DFT results

| formula | case | functional | remark | shift of the vacuum level by the adsorbate (relative to the adsorbate-free surface) [eV] |
|---|---|---|---|---|
| fluorinated (0001) surface of α-Al2O3 with a bridging F density of 15.3 nm⁻² | reacted CH2 (turned into CH2F (with F from the slab, on Al)), coverage = 0.73/nm2 | r2SCAN on r2SCAN+rVV10 geometries | other products may be lower | 0.12 |
| hydroxylated monoclinic ZrO2(-111) surface (4.5 bridging OH/nm²) | intact adsorbed Si2Cl6, coverage = 0.75/nm2 | r2SCAN on r2SCAN+rVV10 geometries | partly dissociated, with a bond stretched by over 18%; a bond of the surface opens | 1.15 |
| amorphous SiO2 with 2.1 OSiMe3 and 2.1 OH per nm² | reacted atomic O (turned into CH3O (with CH3 from the slab, on Si)), coverage 0.69 per nm² | r2SCAN on r2SCAN+rVV10 geometries | one small patch, and a learned potential made the glass; the surface is metastable, as it has a lower form; other products may be lower | 0.04 |